Sr2CoVO6 in Cm, No. 8 | PBE+U | magnetic moment: 0.40 μB per atom
B2 CoFe in Pm-3m, No. 221 | r²SCAN | magnetic moment: 2.38 μB per atom; vs experiment: saturation moment per atom 2.5 μB (ordered CsCl type, 298 K, atomically ordered, approximate value)
Eu5PbGe5 in P-6m2, No. 187 | PBE+U | magnetic moment: 3.23 μB per atom
MnFe2Pt2Co7 in Pmm2, No. 25 | GGA-PBEsol | magnetic moment: 1.75 μB per atom
FeCoMnNi in Pmmm, No. 47, uniaxial [100] strain of +2%, laterally clamped | GGA-PBE | magnetic moment: 1.11 μB per atom; vs experiment: unstrained FeCoMnNi (fcc, Fm-3m): saturation moment per atom 0.19 μB (as-cast, not at 0 K)
Na2MnAlF7 in Imma, No. 74 | PBE+U | magnetic moment: 0.00 μB per atom
Sb2FeGaO6 in R3, No. 146, -3% equibiaxial strain in (0001), other strain components zero | GGA-PBE | magnetic moment: 0.50 μB per atom
Fe2Ti4Ge5 in Ibam | GGA-PBE | magnetic moment: 0.00 μB per atom
Eu3Pd7C2 in R-3m, No. 166 | PBE+U | magnetic moment: 1.77 μB per atom
SrP2V2O8 in R-3, No. 148 | r²SCAN | magnetic moment: 0.00 μB per atom
mullite-type Bi2Fe2Ga2O9 | PBE+U | magnetic moment: 0.00 μB per atom
β-cobalt metal, ε_[110] = -1.5%, uniaxial | optB88-vdW | magnetic moment: 1.59 μB per atom; vs experiment: unstrained Co (fcc, Fm-3m): saturation moment per atom 1.7 μB (bulk phase value)